Simulation summary

HSE06 run on rutile titania, Ag(Ti), charge 0, spin 1/2, about D2h symmetry, nucleus: O with 3 Ti at 1.95 to 1.97 Å, 4.54 Å from the atom with the most spin, mean of 2 alike (remark: this charge is never the stable one) finished: ¹⁷O principal hyperfine coupling constant (smallest in magnitude) = -3.33 MHz, intermediate-magnitude principal value of the ¹⁷O hyperfine tensor = -3.52 MHz, ¹⁷O HFC principal value Aii (greatest in magnitude) = -8.23 MHz, core contribution to the ¹⁷O Fermi contact term = 0.90 MHz
HSE06 run on monoclinic zirconium dioxide (P2₁/c), Hf(Zr)-Ga(Zr) complex, charge 0, spin 1/2, about C1 symmetry, nucleus: O with 1 Ga at 2.17 Å and 2 Zr at 2.28 to 2.29 Å, with the most spin (remark: a lower, rearranged state exists) finished: ¹⁷O principal hyperfine coupling constant (smallest in magnitude) = 80.1 MHz, intermediate-magnitude principal value of the ¹⁷O hyperfine tensor = 82.3 MHz, ¹⁷O HFC principal value Aii (greatest in magnitude) = -307 MHz, core contribution to the ¹⁷O Fermi contact term = 111 MHz
HSE06 run on monoclinic HfO2 (P21/c), interstitial Ir, charge +2, spin 1/2, about Ci symmetry, nucleus: O with 4 Hf at 2.19 to 2.28 Å, 2.64 Å from the atom with the most spin, mean of 2 alike finished: ¹⁷O principal hyperfine coupling constant (smallest in magnitude) = -37.1 MHz, intermediate-magnitude principal value of the ¹⁷O hyperfine tensor = -37.2 MHz, ¹⁷O HFC principal value Aii (greatest in magnitude) = -77.2 MHz, core contribution to the ¹⁷O Fermi contact term = 10.7 MHz
HSE06 run on B1 magnesia, Sc(Mg)-Ga(Mg) complex, charge +1, spin 1/2, about C2v symmetry, nucleus: O with 1 Ga at 2.02 Å and 5 Mg at 2.11 to 2.15 Å, 2.02 Å from the atom with the most spin, mean of 2 alike (remark: this charge is never the stable one) finished: ¹⁷O principal hyperfine coupling constant (smallest in magnitude) = -78.8 MHz, intermediate-magnitude principal value of the ¹⁷O hyperfine tensor = -78.8 MHz, ¹⁷O HFC principal value Aii (greatest in magnitude) = -105 MHz, core contribution to the ¹⁷O Fermi contact term = 5.37 MHz